{"compound": "GeMg2P4Sn", "space_group": "I-4", "system": "(001) facet, a half layer of P termination above MgGe, from the bulk band edges", "method": "HSE06 hybrid DFT", "electron affinity [eV]": 3.71}
{"compound": "FeO7P2Rb", "space_group": "P21/c", "system": "(010) facet, a half layer of O termination above O, O, O, FePO, P, Rb, O, O, O, O, Rb, P, FePO, O, O, O and 2 O, from the bulk band edges", "method": "HSE06 hybrid DFT", "electron affinity [eV]": 4.76}
{"compound": "As2S1.125Se1.875", "space_group": "P21/c", "system": "substitutionally disordered alloy", "method": "r²SCAN+rVV10", "mean atomic volume [A^3/atom]": 25.3}
{"compound": "KPt2S3", "space_group": "R-3m", "system": "substitutional Se impurity at the S site (Se_S), Δμ at the growth limit of lowest defect ΔH_f", "method": "r²SCAN with HSE06 band edges", "ΔE_f(q = 0) with the Fermi energy at the VBM [eV]": 0.06, "ΔE_f(q = -1) with the Fermi energy at the VBM [eV]": 2.55, "ΔE_f(q = -2) with the Fermi energy at the VBM [eV]": 5.28}